Calculated properties

compound & case & theory & remark & result \\
\hline
CCCHCHCHCC* fragmentation step giving CHCHCC* + CHCC* on an Mo(110) slab & - & harmonic transition-state theory on optB88-vdW//rev-vdW-DF2 & the same calculation in rev-vdW-DF2 missed its lab check on barriers & lg(k_fwd/s⁻¹) at 200 °C 1.6; lg(k_fwd/s⁻¹) at 300 °C 3.6; lg(k_fwd/s⁻¹) at 400 °C 5.1; log10(k_rev/s⁻¹) at 300 °C, per site at unit coverages 1.8 \\
reaction 2 Ni(tmeda)Cl2(g) + 4/3 SiH2I2(g) → Ni2Si(s) + 2 tmeda(g) + 1/3 SiCl4(g) + 4/3 I2(g) + 8/3 HCl(g) & tmeda: tetramethylethylenediamine & r2SCAN+rVV10//rev-vdW-DF2 & this method missed its lab check, putting depositions too far uphill & electronic energy of reaction 1.93 eV; reaction free energy ΔG(T = 200 °C, pi = 1 bar for each gas) -0.47 eV; reaction free energy ΔG(T = 300 °C, pi = 1 bar for each gas) -0.92 eV; reaction free energy ΔG(T = 400 °C, pi = 1 bar for each gas) -1.36 eV \\
gaseous Ag(CNMe) & name: (methyl isocyanide)silver & binary-encounter-Bethe (BEB) theory on Hartree-Fock orbitals with an ωB97M-V threshold & not checked against measurements; Hartree-Fock's electronic state may differ from DFT's & peak electron-impact TICS 11.5 Å²; electron energy at the ionization cross section maximum 74 eV \\
amorphous In-Ga-Zn-O (In:Ga:Zn = 1:3:2) & O atom (of a hydroxyl; neighbours Ga at 1.84 Å (which has 4 O), Zn at 2.15 Å (4 O), In at 2.64 Å (5 O); H at 0.994 Å; 0.99 Å from the defect) at interstitial H (charge -1; as a hydroxyl; nearest metals Ga at 2.3 Å, Zn at 2.6 Å, Ga at 2.7 Å, Zn at 2.9 Å and Zn at 3.3 Å) & LAK ΔSCF on r2SCAN geometries & a learned potential made the glass; metals trap two of the electrons, and in HSE06 such forms are almost never as stable as charge +1; without the cell's charged background, about 0.2 eV higher per unit of positive charge & O 1s core-level binding energy shift relative to the O average in the defect-free film 0.49 eV \\
an N vacancy in a stack of monoclinic HfO2(010) between TiN(001) electrodes with 7.5 more O per nm² & 4.4 Å inside the electrode from interface 1, at a site bonded to 6 Ti, 9.4×10¹³ per cm² & LAK & one site in one model; not checked against measurements & defect formation energy at the electrode Fermi level, referenced to N2 molecules 3.03 eV \\
amorphous In-Ga-Zn-O (In:Ga:Zn = 3:1:1) & Ga atom (bonded to 4 O and 1 H; to 4 O without the defect; 1.83 Å from the defect) at an O vacancy holding two H (charge 0; as two H on metals; the missing O was bonded to 1 In and 3 Zn; nearest metals Zn at 1.9 Å, Zn at 2.1 Å, In at 2.1 Å, Zn at 2.8 Å and Zn at 3.3 Å) & HSE06 on r2SCAN geometries & such values missed their lab check; a learned potential made the glass & ⁷¹Ga QCC (C_Q) -23.8 MHz \\
T-phase (P42/nmc) Hf0.5Zr0.5O2 (101) film with 8 layers of metal ions and vacuum on both sides & 4 H2O adsorbed on each side of the slab per 45 Å² cell, Hf and Zr on alternating planes, indexed to a 3.6 × 3.6 × 5.2 Å bulk cell & r2SCAN on r2SCAN+rVV10 geometries & the same calculation in r2SCAN+rVV10 missed its lab check & surface energy σ (mean of both faces, relative to the crystal and free H2O at 0 K) -0.3 J/m2; total-energy change on adsorption per H2O added to the pristine slab (negative if stabilizing) -1.124 eV \\
a free-standing (001) film of 12 cation layers cut from polar orthorhombic (Pca21) HfO2 & polar axis c, with 2 H2O taken up on each face and 1 × (H⁺ taken off on the positive face and H⁺ added on the negative face) per 26 Å² cell & LDA on r2SCAN+rVV10 geometries & not checked against measurements & surface energy σ (mean of both faces, relative to the crystal and free H2O at 0 K) -0.6 J/m2; E − E_ref (ref.: bulk monoclinic P21/c with isolated H2O at 0 K) -35.5 meV per cation; energy of the parent bulk crystal relative to the bulk monoclinic (P21/c) phase 48.6 meV per cation \\
amorphous InGaZnO4 (cooled at 270 K/ps) & O atom (bonded to 2 Ga and 1 Zn; 3.94 Å from the defect) at an O vacancy holding one H (charge +1; as H on metal; the missing O was bonded to 2 In, 1 Ga and 1 Zn; nearest metals Ga at 1.8 Å, In at 2.2 Å, In at 2.3 Å, Zn at 2.4 Å and In at 3.6 Å) & LAK on r2SCAN geometries & such values missed their lab check; a learned potential made the glass & ¹⁷O quadrupolar coupling constant C_Q 5.31 MHz \\
MoI3 adsorbed on Si-terminated Mo5Si3(110) & - & RPBE//rev-vdW-DF2 & the same calculation in rev-vdW-DF2 missed its lab check on binding energies & ΔG_ads (harmonic approximation, 200 °C, 10 Pa) -2.36 eV; ΔG_ads (harmonic approximation, 300 °C, 10 Pa) -2.04 eV; ΔG_ads (harmonic approximation, 400 °C, 10 Pa) -1.74 eV \\
gas-phase ion-pair formation e⁻ + OsCp2 → OsCp⁺ + Cp⁻ + e⁻ & - & PBE0-D3(BJ)//ωB97X-D3(BJ) & not checked against measurements & 0 K thermochemical limit for the reaction 11.06 eV \\
elementary step *IrCl2 + *H → *IrCl + *HCl on the Si-terminated (011) surface of IrSi (b < a < c setting) & - & r2SCAN+rVV10//rev-vdW-DF2 & the same calculation in rev-vdW-DF2 missed its lab check & transition-state energy relative to the separately adsorbed reactants 1.30 eV \\
perovskite-phase SrTiO3 with 2 gallium substituted for titanium and 1 oxygen vacancy for every 8 formula units & cell relaxed to zero stress, most favorable configuration found, in space group Pm & PBEsol & not checked against measurements; its symmetry isn't settled & calculated E_gap 1.8 eV \\
the gas-phase dissociative electron attachment e⁻ + GeCl2(NH2)2 → GeCl(NH2)2⁻ + Cl & - & r2SCAN-D4//ωB97X-D3(BJ) & not checked against measurements & 0 K thermochemical limit for the reaction 1.71 eV \\
isolated neutral Al–P diatomic system & lowest electronic state found, interaction energy divided by the bare nuclear Coulomb repulsion & scalar-relativistic r2SCAN & not checked against measurements & screening function at r = 0.125 Å 0.444; screening function at r = 0.15 Å 0.392; screening function at r = 0.2 Å 0.306; screening function at r = 0.25 Å 0.241; screening function at r = 0.3 Å 0.193; screening function at r = 0.35 Å 0.159 \\
polar o-phase (Pca21) Hf0.5Zr0.5O2 (001) layer between two grounded Si-terminated WSi2 (001) contacts & 8 cation planes thick, ordered alloy, tetragonal WSi2 strained to fit the film, abrupt single-domain model, polarization counted from cubic fluorite & r2SCAN+rVV10 & not checked against measurements & out-of-plane polarization at the film center normalized to the bulk value 115 % \\